First-principles data

formula & space group & system & theory & remark & result \\
\hline
uncovered (111) face of iridium & - & F atom (bonded to Ir of the surface; one of 2 alike) of reacted F2 (split into 2 × F (on Ir)), 0.98 nm⁻² coverage & r2SCAN+rVV10 & other products may be lower & distance from adsorbate F to the bonded surface Ir atom 1.93 Å; height relative to the topmost heavy atom of the surface before adsorption 2.0 Å \\
α-Ga2O3 & R-3c & interstitial H, charge +1, no free-carrier scattering, averaged over directions & HSE06 (partly with r2SCAN force constants) + T-matrix and Boltzmann transport & the same calculation in r2SCAN missed its lab check on dopants that give free carriers; the defect's scattering is probably a little low & lattice thermal conductivity at 300 K for a defect concentration of 1 × 10¹⁷ cm⁻³ 14.7 W/mK; lattice thermal conductivity κL (300 K, 1e18 defects/cm³) 14.7 W/mK; κL at 300 K with 1 × 10¹⁹ defects/cm³ 14.6 W/mK; κ_latt(300 K) at a defect concentration of 1×10²⁰ cm⁻³ 13.9 W/mK; lattice part of the thermal conductivity at 300 K with 1 × 10²¹ defects per cm³ 10.2 W/mK \\
β-trisilicon tetranitride & P63/m, no. 176 & Ti at an interstitial site, M_tot = 2 μ_B at q = 0, M_tot = 1 μ_B at q = -1, metastable state at q = 0 & HSE06 & one charge is never the lowest (negative U); such barriers missed their lab check, and real ones can be far lower & classical electron capture barrier at charge 0 from the configuration coordinate diagram 1.33 eV; Eb (Marcus), electron capture, q = 0 0.37 eV; Marcus-theory energy barrier to hole capture, initial charge -1 2.03 eV \\
L12 MgAg3 & Pm-3m, no. 221 & relaxed using the r2SCAN functional & r2SCAN + Boltzmann transport with a constant relaxation time & this method missed its lab check on Hall coefficients for a constant mean free path & ordinary Hall coefficient R0 in the weak-field limit at 295 K (negative for electron-like carriers) -0.478 ×10⁻¹⁰ m³/C \\
gaseous RuBr2(CO)4 & - & name: dibromotetracarbonylruthenium & ωB97X-D3(BJ) & - & ZPE 0.994 eV \\
H interstitial in a TiN(001)/amorphous HfO2/TiN(001) stack containing 5.2 additional O per nm² & - & N = 8.6×10¹³ cm⁻², 2.4 Å from the electrode's outermost plane at interface 1 & r²SCAN & one site in one model & defect-to-electrode electron transfer (Bader charge analysis) 0.31; shortest bond length of the H atom, to O 0.970 Å; Q_Bader(H) 0.59 e \\
SiO2 on Si0.75Ge0.25(001) strained to Si & - & Si dangling bond (backed by two Si and one Ge, a model of the Pb1 centre) near the interface, 1.0 Å into the Si0.75Ge0.25 from interface 1, total charge +1, reaction: Si-H + H on an anion → bare Si + H2 & HISS & one path at one site in one model; the H2 is bound to the site; the reactants have a lower arrangement; the same calculation in HSE06 missed its lab check & activation energy of the forward reaction 0.38 eV; energy change of the reaction (products minus reactants) 0.22 eV \\
the gas-phase silylation NbF5 + SiHCl3 → Nb(SiCl3)F4 + HF & - & - & ωB97X-D3(BJ) & - & activation entropy ΔS‡ at 298 K and 1 bar for the singlet pathway from isolated reactants -170.4 J/(mol K); ZPVE term in the enthalpy barrier for the singlet channel with respect to infinitely separated reactants -3.4 kJ mol⁻¹ \\
HCO(ads) on TiSi2(021) (C49 structure, Si termination, a < c < b) & - & - & rev-vdW-DF2 & - & net atoms-in-molecules (AIM) charge of the adsorbate -0.92 e; work function change upon adsorption at one adsorbate per 1.36 nm² -0.19 eV; largest harmonic frequency of the adsorbed species 2900 cm⁻¹ \\
gas-phase reaction Ni(hfac)2 → Ni(hfac) + hfac & - & hfac: hexafluoroacetylacetonato & PBE0-D3(BJ) & not checked against measurements; a ground state's spin is unsure & reaction enthalpy for bond cleavage at 298 K 375.9 kJ mol⁻¹; reaction entropy at a temperature of 298 K and a pressure of 1 bar 207 J/(mol K) \\
Ru(OH)3⁺ + OH dissociation channel of isolated Ru(OH)4⁺ & - & - & ωB97M-V//ωB97X-D3(BJ) & not checked against measurements & ΔE_diss(0 K) 2.57 eV \\
C2H2* → CHC* + H* on Hf/N-terminated HfN(100) & - & - & harmonic transition-state theory on r2SCAN+rVV10//rev-vdW-DF2 & the same calculation in rev-vdW-DF2 missed its lab check on barriers; the program warned about an electronic state & log10 of the rate constant of the forward reaction in s⁻¹ at 200 °C 4.3; log10 of the rate constant of the forward reaction in s⁻¹ at 300 °C 5.8; log10 of the rate constant of the forward reaction in s⁻¹ at 400 °C 6.9; base-10 logarithm of the per-site reverse rate constant in s⁻¹ at 300 °C and unit coverages 3.9 \\
gaseous diethylselenium (SeEt2) & - & C atom (bonded to 3 H and C; one of 2 alike), isolated molecular species & HSE06 ΔSCF on r2SCAN+rVV10 geometries & its lab check passed, but lacked some of these elements & C 1s CEBE (vs. vacuum, calibrated to one measured line) 290.67 eV; C 1s binding energy shift relative to C bonded to 4 H in gas-phase CH4 -0.17 eV \\
amorphous SiO2 with 4.1×10¹⁴ OH/cm² & - & reaction O-H* + HfCp(NMe2)3 → O-Hf(C5H5)(NMe2)2* + HNMe2 (HfCp(NMe2)3 = (cyclopentadienyl)tris(dimethylamido)hafnium) at a full inhibitor layer of bis(dimethylamino)dimethylsilane (bound by SiMe2(NMe2)2 + H* → SiC4H12N* + C2H7N; 2.1 per nm²), less one molecule per cell,, supercell area 1.45 nm², p_gas = 10 Pa & transition-state theory on optB88-vdW//r2SCAN+rVV10 & not checked against measurements; one patch of a glass that a learned potential made; the reference layer relaxed to a lower form; the slab has a lower form; with estimated vibrations & log10 of the net rate per site in s⁻¹ at 150 °C, ignoring competing reactions 4.1; log10 of the net rate per site in s⁻¹ at 250 °C, ignoring competing reactions 4.1; log10 of the net rate per site in s⁻¹ at 350 °C, ignoring competing reactions 4.0 \\
the gas-phase reaction WCl5 + cyclo[CH2SiH2CH2SiH2] → W(CH2SiH2CH2SiH2Cl)Cl4 & - & second reactant: a molecular model of a carbosilane ring of two Si; surface modeled: a low-k organosilicate & ωB97X-D3(BJ) & - & product W-Cl distance for the bond that was broken 6.50 Å; residual W···Cl Mayer bond order in the product after cleavage of that bond 0.00; r_W–C (new bond, product geometry) 2.03 Å; Mayer bond order of the product's new tungsten–carbon bond 1.12; r_Si–Cl (new bond, product geometry) 2.06 Å; Mayer bond order of the product's new silicon–chlorine bond 1.12 \\
gas-phase dissociation B(SiMe3)Cl2 → BCl2 + SiMe3 & - & - & CCSD(T)//ωB97X-D3(BJ) & not checked against measurements & D_0 3.87 eV \\